{"compound": "monoclinic HfO₂", "space_group": "P2₁/c", "system": "Ba–F complex (BaHf–FO), O site type: 3 × Hf at mean 2.08 Å, spin polarization 1 μB at q = 0 and 0 μB at q = -1", "method": "DD-r2SCAN", "remark": "one charge is never the lowest (negative U); such values missed their lab check", "PL FWHM (0 K, electron capture, initial charge 0) [eV]": 0.55}
{"compound": "4H-SiC", "system": "C–H complex (Cᵢ–Hᵢ), net spin moment: 0 μB for charge +1, 1 μB for charge 0", "method": "r2SCAN", "remark": "such values missed their lab check", "PL FWHM (0 K, electron capture, initial charge +1) [eV]": 0.46}